Computed values

When an overlayer of CH on the Si-terminated hexagonal MoSi$_2$(10$\bar{1}$1) surface (1.07 nm² surface supercell) is calculated with r²SCAN+rVV10//rev-vdW-DF2 (remark: not checked against measurements), the adlayer formation energy per adsorbate at 0.9/nm², with gaseous CH$_4$ and H$_2$ as reference states is 0.98 eV, the adlayer formation energy per adsorbate at 3.7/nm², with gaseous CH$_4$ and H$_2$ as reference states is 1.06 eV and the adlayer formation energy per adsorbate at 5.6/nm², with gaseous CH$_4$ and H$_2$ as reference states is 1.18 eV.

We ran rev-vdW-DF2 on an adlayer of CoCp on Co/Si-terminated CoSi(100) (1.17 nm² surface supercell) (remark: not checked against measurements) and found that its adlayer formation energy per adsorbate at 0.9/nm², with bulk Co, gaseous CH$_4$ and gaseous H$_2$ as reference states is 4.28 eV, its adlayer formation energy per adsorbate at 1.7/nm², with bulk Co, gaseous CH$_4$ and gaseous H$_2$ as reference states is 4.29 eV, its adlayer formation energy per adsorbate at 2.6/nm², with bulk Co, gaseous CH$_4$ and gaseous H$_2$ as reference states is 4.47 eV, its adlayer formation energy per adsorbate at 3.4/nm², with bulk Co, gaseous CH$_4$ and gaseous H$_2$ as reference states is 4.58 eV and its adlayer formation energy per adsorbate at 4.3/nm², with bulk Co, gaseous CH$_4$ and gaseous H$_2$ as reference states is 5.17 eV.

We ran r²SCAN+rVV10//rev-vdW-DF2 on a layer of Ti adatoms on the Al-terminated (110) face of gamma-phase TiAl (1.37 nm² surface supercell) (remark: not checked against measurements; lies above a mixture of thinner and denser layers in rev-vdW-DF2; the slab's lower magnetic state isn't used) and found that its average formation energy per adsorbed species at 16.1 per square nanometre, referred to solid titanium is 0.14 eV.

We ran r²SCAN+rVV10//rev-vdW-DF2 on (CH$_3$)$_3$CN-covered Mo(110) (1.12 nm² surface supercell) (remark: not checked against measurements) and found that its E$_f$/adsorbate (mean) at 0.9 per nm², gas references CH$_4$, NH$_3$ and H$_2$ is 0.88 eV, its E$_f$/adsorbate (mean) at 1.8 per nm², gas references CH$_4$, NH$_3$ and H$_2$ is 0.87 eV, its E$_f$/adsorbate (mean) at 2.7 per nm², gas references CH$_4$, NH$_3$ and H$_2$ is 0.97 eV and its E$_f$/adsorbate (mean) at 3.6 per nm², gas references CH$_4$, NH$_3$ and H$_2$ is 1.00 eV.

When an adlayer of CHC on Ru(0001) (1.02 nm² cell) is calculated with optB88-vdW//rev-vdW-DF2 (remark: lies above a mixture of thinner and denser layers in rev-vdW-DF2), the adlayer formation energy per adsorbate at 8.8/nm², with gaseous CH$_4$ and H$_2$ as reference states is 3.08 eV.

When a layer of surface-bound SiF on (131)-oriented C54-TiSi$_2$ with silicon–titanium termination (unit cell with a < b < c) (1.11 nm² surface supercell) is calculated with optB88-vdW//rev-vdW-DF2 (remark: not checked against measurements), the E$_f$/adsorbate (mean) at 3.6 per nm², gas references HF, SiH$_4$ and H$_2$ is -1.75 eV, the E$_f$/adsorbate (mean) at 5.4 per nm², gas references HF, SiH$_4$ and H$_2$ is -1.70 eV, the E$_f$/adsorbate (mean) at 7.2 per nm², gas references HF, SiH$_4$ and H$_2$ is -1.60 eV, the E$_f$/adsorbate (mean) at 9.0 per nm², gas references HF, SiH$_4$ and H$_2$ is -1.53 eV, the E$_f$/adsorbate (mean) at 10.9 per nm², gas references HF, SiH$_4$ and H$_2$ is -1.42 eV and the E$_f$/adsorbate (mean) at 12.7 per nm², gas references HF, SiH$_4$ and H$_2$ is -1.28 eV.

We ran optB88-vdW//rev-vdW-DF2 on CH$_3$O-covered Rh(211) (1.07 nm² surface supercell) (remark: the surface itself rearranges) and found that its E$_f$/adsorbate (mean) at 10.3 per nm², gas references CH$_4$, H$_2$O and H$_2$ is 1.11 eV.

When NH* on Al-terminated θ-CuAl$_2$(001) (1.46 nm² surface supercell) is calculated with r²SCAN+rVV10//rev-vdW-DF2 (remark: not checked against measurements; the surface itself rearranges; at best metastable in rev-vdW-DF2; lies above a mixture of thinner and denser layers in rev-vdW-DF2), the adlayer formation energy per adsorbate at 12.3/nm², with gaseous NH$_3$ and H$_2$ as reference states is -1.03 eV.

We ran RPBE//rev-vdW-DF2 on a layer of adsorbed CH$_2$CHCH$_2$ on Ni/Si-terminated NiSi(010) (lattice parameters b < a < c) (1.16 nm² surface supercell) (remark: not checked against measurements; the surface itself rearranges) and found that its adlayer formation energy per adsorbate at 1.7/nm², with gaseous CH$_4$ and H$_2$ as reference states is 2.73 eV.

When CH$_3$O adlayer on Si-terminated CoSi$_2$(111) (1.12 nm² surface supercell) is calculated with r²SCAN+rVV10//rev-vdW-DF2 (remark: not checked against measurements; the surface itself rearranges; at best metastable in rev-vdW-DF2; may be far too high, as forms that rebuild the surface were set aside), the E$_f$/adsorbate (mean) at 13.5 per nm², gas references CH$_4$, H$_2$O and H$_2$ is 1.16 eV.

When a layer of surface-bound OH on (021)-oriented ZrSi$_2$ with silicon termination (unit cell with c < a < b) (0.92 nm² surface supercell) is calculated with rev-vdW-DF2 (remark: not checked against measurements; the surface itself rearranges; lies above a mixture of thinner and denser layers in rev-vdW-DF2), the adlayer formation energy per adsorbate at 10.9/nm², with gaseous H$_2$O and H$_2$ as reference states is -1.17 eV.

When an adlayer of N(CH3)2 on Si-terminated HfSi(210) (axes b < c < a) (1.07 nm² cell) is calculated with r²SCAN+rVV10//rev-vdW-DF2 (remark: not checked against measurements; the surface itself rearranges), the E$_f$/adsorbate (mean) at 6.5 per nm², gas references CH$_4$, NH$_3$ and H$_2$ is 2.01 eV.

When CN-covered Ni(111) (0.85 nm² surface supercell) is calculated with rev-vdW-DF2 (remark: not checked against measurements; the surface itself rearranges), the E$_f$/adsorbate (mean) at 5.9 per nm², gas references CH$_4$, NH$_3$ and H$_2$ is 2.29 eV and the E$_f$/adsorbate (mean) at 7.1 per nm², gas references CH$_4$, NH$_3$ and H$_2$ is 2.38 eV.

We ran r²SCAN+rVV10//rev-vdW-DF2 on the SiH$_3$ adlayer on the Si-terminated TiSi(210) surface (b < c < a) (0.97 nm² surface supercell) (remark: not checked against measurements) and found that its adlayer formation energy per adsorbate at 1.0/nm², with gaseous SiH$_4$ and H$_2$ as reference states is -1.01 eV, its adlayer formation energy per adsorbate at 2.1/nm², with gaseous SiH$_4$ and H$_2$ as reference states is -1.05 eV, its adlayer formation energy per adsorbate at 3.1/nm², with gaseous SiH$_4$ and H$_2$ as reference states is -1.04 eV, its adlayer formation energy per adsorbate at 4.1/nm², with gaseous SiH$_4$ and H$_2$ as reference states is -0.99 eV, its adlayer formation energy per adsorbate at 5.1/nm², with gaseous SiH$_4$ and H$_2$ as reference states is -0.92 eV and its adlayer formation energy per adsorbate at 6.2/nm², with gaseous SiH$_4$ and H$_2$ as reference states is -0.77 eV.

When an adlayer of TiCp on N/Ti-terminated TiN(100) (1.34 nm² surface supercell) is calculated with rev-vdW-DF2 (remark: not checked against measurements; at best metastable in rev-vdW-DF2), the adlayer formation energy per adsorbate at 3.0/nm², with bulk Ti, gaseous CH$_4$ and gaseous H$_2$ as reference states is 4.41 eV and the adlayer formation energy per adsorbate at 4.5/nm², with bulk Ti, gaseous CH$_4$ and gaseous H$_2$ as reference states is 4.68 eV.

We ran RPBE//rev-vdW-DF2 on RhAl(110) slab with Al/Rh termination and a CN adsorbate layer (1.01 nm² surface supercell) (remark: not checked against measurements; may be far too high, as forms that rebuild the surface were set aside) and found that its E$_f$/adsorbate (mean) at 11.9 per nm², gas references CH$_4$, NH$_3$ and H$_2$ is 3.78 eV and its E$_f$/adsorbate (mean) at 13.8 per nm², gas references CH$_4$, NH$_3$ and H$_2$ is 4.27 eV.